First-principles data

A Te-on-Sb substitution (TeSb) in Ga$_2$PSb (space group P3m1, no. 156) (1 of 9 replaced) was studied in DFT-PBEsol (remark: doubtful), where its density of states within about 0.4 eV of the Fermi level equals 0.132 states/eV per atom. cubic Laves phase SrPd$_2$ (space group Fd-3m, no. 227) was studied in DFT-PBEsol, where its density of states within about 0.4 eV of the Fermi level equals 0.460 states/eV per atom. Within revTPSS, Ta$_2$Nb$_2$CN$_3$ (space group P3m1, no. 156) is found to have a density of states within about 0.4 eV of the Fermi level of 0.327 states/eV per atom. IrRu$_3$Se$_8$ (space group R-3, no. 148) was studied in SCAN (remark: doubtful), where its density of states within about 0.4 eV of the Fermi level equals 0.252 states/eV per atom. Ni$_2$In$_3$ (space group P-3m1, no. 164) was studied in DFT-PBE, where its density of states within about 0.4 eV of the Fermi level equals 0.356 states/eV per atom. Within DFT-r2SCAN, C15 HfZn$_2$ (space group Fd-3m, no. 227) (remark: doubtful) is found to have a density of states within about 0.4 eV of the Fermi level of 0.853 states/eV per atom. TiNbC (space group P3m1, no. 156) was studied in optB86b-vdW, where its density of states within about 0.4 eV of the Fermi level equals 0.780 states/eV per atom. Within WC, a Mn-on-Ti substitution (MnTi) in TiPd$_2$Zn (space group P4/mmm, no. 123) (25% Mn-doped) is found to have a density of states within about 0.4 eV of the Fermi level of 0.685 states/eV per atom, a spin polarisation near the Fermi level of -2.51 %, a net spin moment of the cell of 4.468 μB and a largest spin moment on one atom of 3.909 μB.